DFT results

According to GGA-PBEsol, Ru2CoPtSi8 (R3m) has a formation energy of -0.4 eV per atom.